First-principles data

gaseous [Ca(Me-amd)2]2, Me-amd: N,N'-dimethylacetamidinato by PBE0-D3(BJ) → smallest Ca-N interatomic distance, central atom to ligand 2.340 Å, maximum Ca-N distance between the central atom and its ligands 2.572 Å, intrinsic atomic orbital partial charge on the central calcium 1.74 e, atoms-in-molecules (AIM) charge of the central Ca atom 1.58 e, r(M···M) between the two central atoms 3.105 Å